Within DFT-r2SCAN, Sr(BF4)3 (P63/m) is found to have a net spin moment of 0.06 μB/atom.